HSE06 gives Ga interstitial near the amorphous HfO$_2$/amorphous InGaZn$_4$O$_7$ interface (0.1 Å into the amorphous HfO2 from interface 2, bonded to 5 O at charge +3, bonded to 5 O at charge +1) (remark: one site in one model; one charge is only metastable; this method missed its lab check) an ε(+3/+2) − E$_{VBM}$, a-InGaZn$_4$O$_7$ of 4.12 eV, a conduction band minimum of amorphous InGaZn$_4$O$_7$ minus the (+3/+2) charge transition level of -1.65 eV, an ε(+3/+2) − E$_{VBM}$, a-HfO$_2$ of 4.14 eV, a conduction band minimum of amorphous HfO$_2$ minus the (+3/+2) charge transition level of 1.42 eV, an ε(+3/+1) − E$_{VBM}$, a-InGaZn$_4$O$_7$ of 3.11 eV and a conduction band minimum of amorphous InGaZn$_4$O$_7$ minus the (+3/+1) charge transition level of -0.64 eV. HSE06 gives N on O's site with added H near the interface of amorphous Al2O3 on amorphous InGaZn4O7 (2.2 Å into the amorphous InGaZn4O7 from interface 1) (remark: one site in one model; a metastable level; the glass itself may hold the carrier; the passivant doesn't stay bonded at the defect; its depth differs with its charge; this method missed its lab check) an ε(+2/+1) − E$_{VBM}$, a-InGaZn$_4$O$_7$ of 0.48 eV.